Computed values

KSn₂Cl₅ in I4/mcm, free holes by HSE06 + spin-orbit coupling => S at carrier concentration 1e+18 cm⁻³ and T = 900 K 753 uV/K, S at carrier concentration 1e+19 cm⁻³ and T = 900 K 555 uV/K, S at carrier concentration 1e+20 cm⁻³ and T = 900 K 356 uV/K, S at carrier concentration 1e+21 cm⁻³ and T = 900 K 159 uV/K